DFT results

With PBEsol, we obtain for Mo2Ni2Cu2AlIr (space group Pmmm, #47) (superlattice period 1 + 1) an avg. distance from Ir to its 12 NNs of 2.617 Å. Calculations on the Ir-Co-Pt compound IrCo2Pt (space group C2/m, #12) with PBEsol yield an avg. distance from Ir to its 12 NNs of 2.613 Å.